Simulation summary

Task: estimate the DFT (r2SCAN) result for K at the Σ9 (221)[1-10] symmetric tilt grain boundary in fcc Au (one solute atom per 0.77 nm²) (remark: only its sign was checked against measurements).
Answer: solute-induced change in the work of separation per solute atom in the Rice-Wang model, lowest-energy site on either fracture surface (negative = embrittling) -1.65 eV and ΔW_sep per unit area with the solute on its preferred fracture surface, at the most stable site -0.35 J/m2

Task: estimate the DFT (PBEsol) result for bcc Mo Σ5 (001) twist grain boundary containing Re (one solute atom per 0.99 nm²) (remark: only its sign in r2SCAN was checked against measurements).
Answer: solute-induced change in the work of separation per solute atom in the Rice-Wang model, lowest-energy site on either fracture surface (negative = embrittling) 0.30 eV

Task: estimate the DFT (r2SCAN) result for Ti at the (21-31) twin interface of hcp Ru (one solute atom per 0.93 nm²) (remark: only its sign was checked against measurements; the host has moments that may be an artifact).
Answer: solute-induced change in the work of separation per solute atom in the Rice-Wang model, lowest-energy site on either fracture surface (negative = embrittling) -0.36 eV and ΔW_sep per unit area with the solute on its preferred fracture surface, at the most stable site -0.06 J/m2

Q: What does RPBE give for C at the Cu(111)/Al-terminated wurtzite AlN(0001) coincidence interface (one solute atom per 0.72 nm², matched at 13:9 surface cells, rotated by 13.9°, AlN strained by -2.2% and -2.2%) (remark: the same calculation in r2SCAN missed its lab check; an idealized interface, with no sites tried inside the AlN; the conductor would break within itself first)?
A: The ΔW_sep per solute atom (Rice-Wang), solute on the Cu fracture surface, negative for embrittlement is 0.41 eV.

Task: estimate the RPBE result for silicon at the Σ3 (112)[1-10] symmetric tilt grain boundary in fcc copper (one solute atom per 0.63 nm²) (remark: only its sign in r2SCAN was checked against measurements).
Answer: Rice-Wang ΔW_sep per solute, no solute migration to a better surface site after cleavage (< 0 embrittling) -0.11 eV

Task: estimate the RPBE result for C at the Mo(001)/TiN(001) coincidence interface (one solute atom per 0.79 nm², matched at 8:9 surface cells, rotated by 45°, TiN strained by -0.7% and -0.7%) (remark: the same calculation in r2SCAN missed its lab check; an idealized interface, with no sites tried inside the TiN).
Answer: Rice-Wang strengthening energy per solute atom (positive = strengthening, negative = embrittling), solute remaining on the TiN surface 2.90 eV

Q: What does RPBE give for manganese substituting for copper at the Σ5 (310)[001] symmetric tilt grain boundary in θ-CuAl2 (one solute atom per 0.91 nm²) (remark: not checked against measurements)?
A: The solute-induced change in the work of separation per solute atom in the Rice-Wang model, lowest-energy site on either fracture surface (negative = embrittling) is 0.31 eV.

Q: What does DFT (PBEsol) give for B solute at the Σ7(321)[-111] STGB of fcc Ir (one solute atom per 0.83 nm²) (remark: only its sign in r2SCAN was checked against measurements)?
A: The Rice-Wang ΔW_sep per solute, no solute migration to a better surface site after cleavage (< 0 embrittling) is 0.08 eV.

Q: What does DFT (PBEsol) give for interstitial boron at the coincidence boundary between RuAl(110) and the N-terminated TiN(111) surface (one solute atom per 1.64 nm², matched at 13:21 surface cells, rotated by 11.3°, TiN strained by 1.7% and -1.2%) (remark: the same calculation in r2SCAN missed its lab check; an idealized interface, with no sites tried inside the TiN)?
A: The Rice-Wang strengthening energy per solute atom (positive = strengthening, negative = embrittling), solute remaining on the RuAl surface is 0.14 eV.

Task: estimate the DFT (PBEsol) result for S on the Si site at the (103)[010] symmetric tilt grain boundary in C11b WSi2 (one solute atom per 1.00 nm²) (remark: not checked against measurements).
Answer: solute-induced change in the work of separation per solute atom in the Rice-Wang model, lowest-energy site on either fracture surface (negative = embrittling) -2.35 eV

Task: estimate the RPBE result for O at the coincidence interface of Ir(111) with O-terminated α-quartz SiO2(0001) (one solute atom per 0.83 nm², matched at 13:4 surface cells, rotated by 13.9°, SiO2 strained by -0.4% and -0.4%) (remark: the same calculation in r2SCAN missed its lab check; an idealized interface, with no sites tried inside the SiO2; the partner has distorted; the fracture surfaces are metastable; the bare oxygen-rich face may have a lower form).
Answer: ΔW_sep per solute atom (Rice-Wang), solute on the Ir fracture surface, negative for embrittlement -1.06 eV

Task: estimate the DFT (r2SCAN) result for Mg segregant at the N-terminated Cu(111)/TiN(111) coincidence interface (one solute atom per 0.66 nm², matched at 4:3 surface cells, rotated by 30°, TiN strained by -2.4% and -2.4%) (remark: this method missed its lab check; an idealized interface, with no sites tried inside the TiN; the two sides sheared, so it depends on the coverage).
Answer: Rice-Wang strengthening energy per solute atom (positive = strengthening, negative = embrittling), solute remaining on the TiN surface -1.66 eV and areal change in work of separation caused by the solute (negative if embrittling), solute on the TiN fracture surface -0.40 J/m2

Q: What does RPBE give for Sb substituted for Si at the Σ3 (112)[1-10] STGB in cubic fluorite-type CoSi2 (one solute atom per 1.04 nm²) (remark: not checked against measurements; the fracture surfaces are metastable)?
A: The Rice-Wang ΔW_sep per solute, no solute migration to a better surface site after cleavage (< 0 embrittling) is -1.51 eV.

Q: What does DFT (PBEsol) give for Zn at the Rh Σ11 (113) symmetric tilt GB with [1-10] tilt axis (fcc) (one solute atom per 0.84 nm²) (remark: only its sign in r2SCAN was checked against measurements)?
A: The Rice-Wang ΔW_sep per solute, no solute migration to a better surface site after cleavage (< 0 embrittling) is -0.67 eV.

Q: What does DFT (PBEsol) give for S substituting for Si at the metastable form of the coincidence interface of tetragonal MoSi2(110) with O-terminated α-quartz SiO2(0001) (one solute atom per 1.59 nm², matched at 9:7 surface cells, rotated by 19°, SiO2 strained by 4.4% and 4%) (remark: the same calculation in r2SCAN missed its lab check; an idealized interface, with no sites tried inside the SiO2; the partner has distorted; the clean interface may be only metastable; the conductor would break within itself first; the fracture surfaces are metastable; the bare oxygen-rich face may have a lower form)?
A: The Rice-Wang strengthening energy per solute atom (positive = strengthening, negative = embrittling), solute remaining on the MoSi2 surface is -1.40 eV.

Q: What does DFT (r2SCAN) give for N segregant at the Ti-terminated Ru(0001)/TiN(111) coincidence interface (one solute atom per 1.01 nm², matched at 16:13 surface cells, rotated by 13.9°, TiN strained by 0.3% and 0.3%) (remark: this method missed its lab check; an idealized interface, with no sites tried inside the TiN; the conductor would break within itself first)?
A: The ΔW_sep per solute atom (Rice-Wang), solute on the Ru fracture surface, negative for embrittlement is -0.10 eV and the ΔW_sep per unit area, solute staying with the Ru slab on separation is -0.02 J/m2.

Q: What does DFT (r2SCAN) give for substitutional Al on Ti sites at the (131) twin boundary of C54-TiSi2 (one solute atom per 0.73 nm², with a the shortest axis and c the longest) (remark: not checked against measurements)?
A: The Rice-Wang ΔW_sep per solute, no solute migration to a better surface site after cleavage (< 0 embrittling) is -0.42 eV, the W_sep(segregated) − W_sep(clean), as-cleaved solute position is -0.09 J/m2 and the surface segregation energy from a substitutional site in bulk TiSi2, solute left at its as-cleaved site (negative if bound) is -0.98 eV.

Q: What does DFT (r2SCAN) give for P substituting for Al at the coincidence interface of NiAl(110) with Si-terminated 3C-SiC(111) (one solute atom per 1.16 nm², matched at 10:14 surface cells, rotated by 10.9°, SiC strained by 1.4% and -0.6%) (remark: this method missed its lab check; an idealized interface, with no sites tried inside the SiC; includes a transfer of charge that parted faces wouldn't have)?
A: The Rice-Wang strengthening energy per solute atom (positive = strengthening, negative = embrittling), solute remaining on the SiC surface is 0.64 eV and the areal change in work of separation caused by the solute (negative if embrittling), solute on the SiC fracture surface is 0.09 J/m2.

Q: What does RPBE give for H dopant in an interstitial position at the Σ5 [001](310) symmetric tilt grain boundary in RhAl of CsCl type (one solute atom per 0.84 nm²) (remark: not checked against measurements)?
A: The solute-induced change in the work of separation per solute atom in the Rice-Wang model, lowest-energy site on either fracture surface (negative = embrittling) is -0.66 eV.

Q: What does DFT (r2SCAN) give for B_Si at the CoSi2(111)/Ru(0001) coincidence interface (Si-terminated CoSi2) (one solute atom per 0.86 nm², matched at 7:13 surface cells, rotated by 5.2°, Ru strained by 2% and 2%) (remark: this method missed its lab check; an idealized interface, with no sites tried inside the Ru; the conductor would break within itself first)?
A: The Rice-Wang strengthening energy per solute atom (positive = strengthening, negative = embrittling), solute remaining on the CoSi2 surface is 0.19 eV and the areal change in work of separation caused by the solute (negative if embrittling), solute on the CoSi2 fracture surface is 0.04 J/m2.

Task: estimate the RPBE result for Ni-substituting Sn at the [001] symmetric tilt Σ5 (310) grain boundary in CsCl-type NiAl (one solute atom per 0.78 nm²) (remark: not checked against measurements).
Answer: solute-induced change in the work of separation per solute atom in the Rice-Wang model, lowest-energy site on either fracture surface (negative = embrittling) -2.53 eV

Task: estimate the DFT (PBEsol) result for B substituting for Si at the coincidence interface of B20 CoSi(001) with Ti-terminated TiN(111) (one solute atom per 1.15 nm², matched at 6:15 surface cells, rotated by 0°, TiN strained by 1.5% and -2.4%) (remark: the same calculation in r2SCAN missed its lab check; an idealized interface, with no sites tried inside the TiN; the interface was relaxed in a higher electronic state; the conductor would break within itself first).
Answer: Rice-Wang strengthening energy per solute atom (positive = strengthening, negative = embrittling), solute remaining on the CoSi surface 0.95 eV

Task: estimate the DFT (r2SCAN) result for Co segregant at the Ti-terminated Rh(111)/TiN(111) coincidence interface (one solute atom per 1.00 nm², matched at 16:13 surface cells, rotated by 13.9°, TiN strained by -0.4% and -0.4%) (remark: this method missed its lab check; an idealized interface, with no sites tried inside the TiN; the conductor would break within itself first).
Answer: ΔW_sep per solute atom (Rice-Wang), solute on the Rh fracture surface, negative for embrittlement -0.21 eV and ΔW_sep per unit area, solute staying with the Rh slab on separation -0.03 J/m2

Q: What does DFT (PBEsol) give for Si at the coincidence interface between Rh(111) and bcc Ta(110) (one solute atom per 0.75 nm², matched at 6:5 surface cells, rotated by 19.5°, Ta strained by -0.4% and -2.4%) (remark: the same calculation in r2SCAN missed its lab check; an idealized interface, with no sites tried inside the Ta; the conductor would break within itself first)?
A: The ΔW_sep per solute atom (Rice-Wang), solute on the Ta fracture surface, negative for embrittlement is 1.03 eV.

Task: estimate the DFT (r2SCAN) result for interstitial N at the Si-terminated CoSi2(111)/Si-terminated 3C-SiC(111) coincidence interface (one solute atom per 1.10 nm², matched at 9:13 surface cells, rotated by 13.9°, SiC strained by 1.5% and 1.5%) (remark: this method missed its lab check; an idealized interface, with no sites tried inside the SiC).
Answer: Rice-Wang strengthening energy per solute atom (positive = strengthening, negative = embrittling), solute remaining on the CoSi2 surface 0.93 eV and areal change in work of separation caused by the solute (negative if embrittling), solute on the CoSi2 fracture surface 0.14 J/m2

Q: What does DFT (r2SCAN) give for P substituting for Ti at the coincidence interface of C54 TiSi2(001) with Ti-terminated TiN(111) (one solute atom per 1.38 nm², matched at 7:19 surface cells, rotated by 4.2°, TiN strained by -3.1% and -3.6%, with a the shortest axis and c the longest) (remark: this method missed its lab check; an idealized interface, with no sites tried inside the TiN; the host has moments that may be an artifact; the interface was relaxed in a higher electronic state; the conductor would break within itself first)?
A: The Rice-Wang strengthening energy per solute atom (positive = strengthening, negative = embrittling), solute remaining on the TiSi2 surface is -1.18 eV and the areal change in work of separation caused by the solute (negative if embrittling), solute on the TiSi2 fracture surface is -0.14 J/m2.

Q: What does DFT (PBEsol) give for substitutional Cl on Si sites at the (111) twin boundary of MnP-type NiSi (one solute atom per 1.14 nm²) (remark: not checked against measurements; the cut leaves faces that lie above the crystal's plain ones)?
A: The solute-induced change in the work of separation per solute atom in the Rice-Wang model, lowest-energy site on either fracture surface (negative = embrittling) is -3.31 eV.

Q: What does DFT (r2SCAN) give for Cl substituting for Al at the coincidence interface of RhAl(110) with O-terminated α-quartz SiO2(0001) (one solute atom per 1.25 nm², matched at 10:6 surface cells, rotated by 0°, SiO2 strained by 0.9% and -1.1%) (remark: this method missed its lab check; an idealized interface, with no sites tried inside the SiO2; the partner has distorted; a lower structure may exist; a lower, rearranged form isn't counted; the conductor would break within itself first; the fracture surfaces are metastable; the bare oxygen-rich face may have a lower form)?
A: The Rice-Wang strengthening energy per solute atom (positive = strengthening, negative = embrittling), solute remaining on the RhAl surface is -3.91 eV and the areal change in work of separation caused by the solute (negative if embrittling), solute on the RhAl fracture surface is -0.50 J/m2.

Task: estimate the DFT (PBEsol) result for interstitial O at the coincidence interface of Si-terminated CoSi2(111) with N-terminated WC-type TaN(0001) (one solute atom per 0.86 nm², matched at 7:12 surface cells, rotated by 10.9°, TaN strained by -2.2% and -2.2%) (remark: the same calculation in r2SCAN missed its lab check; an idealized interface, with no sites tried inside the TaN; a lower structure may exist; the clean interface may be only metastable; the fracture surfaces are metastable; a lower, rearranged form isn't counted; the conductor would break within itself first).
Answer: Rice-Wang strengthening energy per solute atom (positive = strengthening, negative = embrittling), solute remaining on the TaN surface -0.90 eV

Q: What does DFT (PBEsol) give for titanium at the coincidence-lattice interface between Mo(110) and bcc Ta(110) (one solute atom per 0.63 nm², matched at 9:8 surface cells, rotated by 19.5°, Ta strained by 1.1% and 1.1%) (remark: the same calculation in r2SCAN missed its lab check; an idealized interface, with no sites tried inside the Ta; an atom of the conductor has entered the other material)?
A: The ΔW_sep per solute atom (Rice-Wang), solute on the Ta fracture surface, negative for embrittlement is 1.46 eV.

Task: estimate the DFT (r2SCAN) result for F dopant in an interstitial position at the Σ5 [001](310) symmetric tilt grain boundary in IrAl of CsCl type (one solute atom per 0.85 nm²) (remark: not checked against measurements).
Answer: solute-induced change in the work of separation per solute atom in the Rice-Wang model, lowest-energy site on either fracture surface (negative = embrittling) -2.50 eV, ΔW_sep per unit area with the solute on its preferred fracture surface, at the most stable site -0.47 J/m2 and ΔE_seg,surf vs interstitial site in bulk IrAl, most stable site on either fracture surface, negative if bound -6.56 eV